A 2D slab of ordered GeS0.5Se0.5 (+2% uniaxial strain in its plane, at right angles to a shortest lattice vector, other dimensions held) was studied in DFT-PBE, where its computed minimum vertical band gap equals 1.236 eV.
Hf2SnO6 (space group Immm, No. 71) was studied in DFT-PBE, where its computed minimum vertical band gap equals 2.014 eV.